First-principles data

PdCoZr4(1 0 1) surface (P4/mcc), 4.1 Å thick / SG4 (remark: doubtful: it includes the strain energy of another functional's geometry) / surface energy 1.9 J/m²
InCuAg2S4(1 0 0) surface (I-4), 14.0 Å thick / PET-OMAD-S (machine-learned potential) / surface energy 0.4 J/m²
Al4CuCo3(1 1 0) surface (P2/m), 9.2 Å thick / PBEsol / surface energy 2.0 J/m²
CdAg2GeSe3Te(0 1 0) surface (Cm), 4.2 Å thick / PBEsol / surface energy 0.4 J/m²
YTe2(1 0 0) surface (P4/nmm), 15.3 Å thick / PET-OMAD-S (machine-learned potential) / surface energy 0.5 J/m²
δ-Al3Pd2(11-20) surface, 8.4 Å thick / MACE-MPA-0 (machine-learned potential) / surface energy 1.2 J/m²
Ru2Ir2CuAl3 (R-3m), (10-10) surface, 6.1 Å film / PBEsol / surface energy 2.8 J/m²
Au4Pd2Sr(1 0 0) surface (I4/mmm), 10.4 Å thick / PBEsol / surface energy 1.2 J/m²
hexagonal LaBr3 (P63/m), (0001) surface, 15.6 Å film / LDA (remark: doubtful: it includes the strain energy of another functional's geometry) / surface energy 0.5 J/m²
Ga3PtMg(1 0 0) surface (I4mm), 5.7 Å thick / PBEsol / surface energy 1.0 J/m²
Pt2Co(1 1 0) surface (I4_1/amd), 5.4 Å thick / r2SCAN / surface energy 2.1 J/m²
Ga3AuRh(1 1 0) surface (C2/m), 13.1 Å thick / r²SCAN+D3(BJ) (remark: doubtful: the cells may differ in a second way, such as a distortion that only some of them made, so their differences needn't come from the stated change) / surface energy 1.1 J/m²